Simulation summary

GaAl4Sb5 in Cm, S substituting for Sb (next to 4 Al), 1 in 15
functional: SevenNet-0+D3(BJ) (machine-learned potential)
ΔE_sub: -1.3 eV

trirutile-type magnesium tantalate, Ti_Ta center, 1 in 8
functional: PET-MAD-S 1.6+D3(BJ) (machine-learned potential)
ΔE_sub: 1.7 eV

GeSi3C3Sn in P3m1, Pb_Ge center, 1 in 4
functional: LDA
remark: doubtful
ΔE_sub: 1.3 eV

AuScO2 in R-3m, Pb_Sc center, 1 in 7
functional: MACE-MPA-0 (machine-learned potential)
ΔE_sub: 6.9 eV

InGa2N3 in P6_3mc, Fe_Ga center (site 1 of 2), 1 in 12
functional: AM05
remark: doubtful: it includes the strain energy of another functional's geometry
ΔE_sub: 2.2 eV

NaSrAs in P-62m, Te_As center (next to 6 Na and 3 Sr), 1 in 9
functional: rev-vdW-DF2
remark: doubtful: it includes the strain energy of another functional's geometry
ΔE_sub: 0.3 eV

MgZnO2 in P4/mmm, In substituting for Zn, under +3% of biaxial strain in the (001) plane, 1 in 8
functional: MACE-MPA-0+D3(BJ) (machine-learned potential)
ΔE_sub: 1.0 eV

WMoS2Se2 in P-6m2, vanadium replacing W, 1 in 4
functional: PBE+D3(BJ)
ΔE_sub: -0.2 eV

MgZn3O4 in P3m1, Cd_Mg center, 1 in 4
functional: PET-OMat-S (machine-learned potential)
ΔE_sub: 3.5 eV

AIS in Fdd2, Zn_Ag center, under -1% of biaxial strain in the (110) plane, 1 in 8
functional: PET-MAD-S 1.6 (machine-learned potential)
ΔE_sub: -0.8 eV

Ga5AlSb6 in P3m1, Pb_Ga center (site 4 of 5), 1 in 15
functional: PET-OMat-S (machine-learned potential)
ΔE_sub: 1.0 eV

HfTa2C3 in C2/m, vanadium replacing Ta, 1 in 10
functional: PBE
ΔE_sub: 0.8 eV

Nb2CAl in R-3m, P_C center, 1 in 7
functional: LDA
remark: doubtful: it includes the strain energy of another functional's geometry
ΔE_sub: 1.3 eV

LiFeP in P4/nmm, Mn_Fe center, 1 in 8
functional: PBEsol
ΔE_sub: 0.3 eV

Cd2SSe in P3m1, Cl_S center, 1 in 9
functional: SevenNet-l3i5 (machine-learned potential)
ΔE_sub: -0.5 eV

Sb2STe2 in R3m, Br_S center, 1 in 7
functional: PBE+D3(BJ)
remark: doubtful
ΔE_sub: -0.2 eV